At the transition-state theory on r²SCAN+rVV10 level, MoCl5 adsorbed on a full inhibitor layer of HCOOH (bound by HCOOH + OH* → CHO2* + H2O; 4.1 per nm²) on amorphous SiO₂ film surface with an areal OH density of 4.1/nm² (1.45 nm² cell, gas at 10 Pa) (remark: not checked against measurements; one patch of a glass that a learned potential made; the slab has a lower form; with estimated vibrations) shows a log₁₀ of the equilibrium fractional surface coverage of the undissociated molecule at 400 °C, reactions excluded of -6.8.

According to LAK on r²SCAN geometries, an O atom (bonded to 1 Ga and 3 Zn; 3.29 Å from the defect) at interstitial H (charge -1; as a hydroxyl; nearest metals Ga at 2.2 Å, Ga at 2.3 Å, Ga at 2.6 Å, Zn at 2.7 Å and Ga at 2.8 Å) in amorphous InGaZnO₄ quenched at 270 K/ps (remark: such values missed their lab check; a learned potential made the glass; metals trap two of the electrons, and in HSE06 such forms are almost never as stable as charge +1; includes a lasting rearrangement of the glass) has an oxygen-17 quadrupolar coupling C_Q of 2.39 MHz.